DFT results

BaSrCoGe [Pm], 2 + 2 superlattice / PBEsol / formation energy: -0.25 eV/atom
orthorhombic Sc6Ru4FeCo [Pmma], superlattice period 2 + 2 / PBEsol / formation energy: -0.41 eV/atom
wurtzite gallium arsenide / r2SCAN0 / computed band gap: 2.39 eV [experimental value: GaAs (phase not stated): band gap = 1.42 eV (approximate, undoped)]
orthorhombic Ti4Ni3Pt3 [Amm2], superlattice period 1 + 1 / MACE-MPA-0 (machine-learned potential) / elastic Debye temperature: 297.1 K
TiNbMoRu4Ag [P4/mmm], 1 + 1 superlattice / MS-PBEl / formation energy: -0.12 eV/atom
hexagonal TaMoC2 [P-6m2], superlattice period 3 + 3 / MS-PBEl / density of states within about 0.4 eV of the Fermi level: 0.487 states/eV per atom
trigonal Ba2H2O2BrCl [P3m1], superlattice period 1 + 1 / optPBE-vdW / electron effective mass: 0.41 m_e
tetragonal Y2FeAu [P4/mmm] / r²SCAN / density of states within about 0.4 eV of the Fermi level: 0.943 states/eV per atom / spin polarisation near the Fermi level: -35.17 %